First-principles data

Within DFT (PBEsol), a (01-11)-oriented surface of AlIn2Ni2 [P-3m1, no. 164] (NSP calculation) is found to have a work function of 4.33 eV.